Computed values

r2SCAN+rVV10 gives the reaction Al(OCH3)* + 2 F* → Al vacancy + AlF2(OCH3)(g) at a top Al atom (originally bonded to 4 F and 2 O) on amorphous AlOF (in a rebuilt form of the surface, 1.39 nm² cell) (remark: not checked against measurements; one site of one small amorphous model) an etch product desorption energy of 5.98 eV.
r2SCAN+rVV10 gives the reaction Sn(hfac)4* → Sn vacancy + Sn(hfac)4(g) at a top Sn atom (originally bonded to 6 F) on SnF4(001) (1.65 nm² cell) (remark: not checked against measurements; a state may be metastable) an etch product desorption energy of 1.68 eV.